Simulation summary

When an O atom (bonded to 1 H at 1.00 Å, 1 Al at 1.84 Å and 1 Ga at 1.93 Å; bonded to the added H; 0.8 Å into the amorphous Al2O3 from the interface at the Ga face (0001) of GaN) at an O vacancy with added 2 H (charge +4; 1.7 Å into the amorphous Al2O3 from the interface at the Ga face (0001) of GaN) in a stack of Al2O3/GaN(0001) interface is calculated with HSE06 hybrid DFT (remark: one small model of the interface; the glass has partly ordered; includes a wider rearrangement of the stack; the passivant doesn't stay bonded at the defect), the intrinsic-atomic-orbital (IAO) charge of O (ground state) is -0.73 e.

When an O atom (bonded to 1 H at 0.98 Å, 1 Si at 1.67 Å and 1 Hf at 2.39 Å; bonded to the added H; 0.8 Å into the amorphous SiO2 from the interface) at interstitial H (charge +1; 1.7 Å into the amorphous SiO2 from the interface) in a stack of monoclinic HfO2(001) on amorphous SiO2 is calculated with HSE06 hybrid DFT (remark: one small model of the interface), the intrinsic-atomic-orbital (IAO) charge of O (ground state) is -0.80 e.

When an O atom (bonded to 1 Si at 1.62 Å, 1 Hf at 2.07 Å and 1 Zr at 2.45 Å; 3.1 Å from the defect's centre; 0.1 Å into the orthorhombic Hf0.5Zr0.5O2 from the interface) at an O vacancy with added F (charge -1; 0.7 Å into the orthorhombic Hf0.5Zr0.5O2 from the interface) in a stack of orthorhombic Hf0.5Zr0.5O2(100) on amorphous SiO2 is calculated with HSE06 hybrid DFT (remark: one small model of the interface; the alloy is an ordered stand-in), the intrinsic-atomic-orbital (IAO) charge of O (ground state) is -0.87 e.

When an added O atom (bonded to 1 H at 0.96 Å and 1 Ga at 1.83 Å with an angle of 110°; 0.3 Å into the amorphous Al2O3 from the interface) at a Ga dangling bond (backed by two As and one O) with added OH (charge 0; 0.2 Å into the amorphous Al2O3 from the interface) in a stack of cation-terminated In0.5Ga0.5As(001)/Al2O3 heterostructure is calculated with HSE06 hybrid DFT (remark: one small model of the interface; the alloy is an ordered stand-in), the intrinsic-atomic-orbital (IAO) charge of O (ground state) is -0.79 e.